Simulation summary

## gas-phase dissociation Mo(NtBu)Cl → MoCl + NtBu
ωB97M-V//ωB97X-D3(BJ) results
remark: not checked against measurements
bond dissociation energy at 0 K: 4.49 eV

## removal of one bromine atom from an isolated ZrCl2Br2 molecule to leave ZrCl2Br
B2GP-PLYP-D3(BJ)//ωB97X-D3(BJ) results
remark: not checked against measurements
bond dissociation energy at 0 K: 4.31 eV

## gas-phase dissociation Mo(NtBu)Cl → Mo(NtBu) + Cl
r²SCAN-D4//ωB97X-D3(BJ) results
remark: not checked against measurements; a ground state's spin is unsure
bond dissociation energy at 0 K: 5.46 eV

## gas-phase dissociation GeHMe2Cl → GeMe2Cl + H
CCSD(T)//ωB97X-D3(BJ) results
remark: not checked against measurements
bond dissociation energy at 0 K: 3.59 eV

## the gas-phase dissociation Rh(CO)2(NO) → Rh(CO)2 + NO
B2GP-PLYP-D3(BJ)//ωB97X-D3(BJ) results
remark: not checked against measurements
bond dissociation energy at 0 K: 2.20 eV

## the gas-phase dissociation PHMe2 → PHMe + CH3
PBE0-D3(BJ)//ωB97X-D3(BJ) results
remark: not checked against measurements
bond dissociation energy at 0 K: 2.99 eV

## gas-phase dissociation TiCl4(PMe3) → TiCl4 + PMe3
PBE0-D3(BJ)//ωB97X-D3(BJ) results
remark: not checked against measurements
bond dissociation energy at 0 K: 0.95 eV

## reaction W(CO)4(PH3)(g) → W(CO)3(PH3)(g) + CO(g)
B2GP-PLYP-D3(BJ)//ωB97X-D3(BJ) results
remark: not checked against measurements
bond dissociation energy at 0 K: 2.05 eV

## reaction InCl3(OH2)(g) → InCl3(g) + H2O(g)
B2GP-PLYP-D3(BJ)//ωB97X-D3(BJ) results
remark: not checked against measurements
bond dissociation energy at 0 K: 0.80 eV

## reaction NbS(g) → Nb(g) + S(g)
CCSD(T)//ωB97X-D3(BJ) results
remark: not checked against measurements; some of this molecule's thresholds have a large triples correction
bond dissociation energy at 0 K: 5.48 eV

## gas-phase dissociation CuCp(N2) → CuCp + N2
PBE0-D3(BJ)//ωB97X-D3(BJ) results
remark: not checked against measurements
bond dissociation energy at 0 K: 1.18 eV

## the gas-phase dissociation AsO2F → AsO2 + F
PBE0-D3(BJ)//ωB97X-D3(BJ) results
remark: not checked against measurements
bond dissociation energy at 0 K: 3.71 eV

## gas-phase dissociation GeMeBr → GeMe + Br
ωB97M-V//ωB97X-D3(BJ) results
remark: not checked against measurements
bond dissociation energy at 0 K: 3.50 eV

## gas-phase dissociation CuCl(vtms) → CuCl + SiMe3(vinyl), vtms: vinyltrimethylsilane
B2GP-PLYP-D3(BJ)//ωB97X-D3(BJ) results
remark: not checked against measurements
bond dissociation energy at 0 K: 1.96 eV

## removal of one iodine atom from an isolated SiHBrI molecule to leave SiHBr
r²SCAN-D4//ωB97X-D3(BJ) results
remark: not checked against measurements
bond dissociation energy at 0 K: 2.23 eV

## the gas-phase dissociation TiBr2 → TiBr + Br
ωB97M-V//ωB97X-D3(BJ) results
remark: not checked against measurements
bond dissociation energy at 0 K: 4.29 eV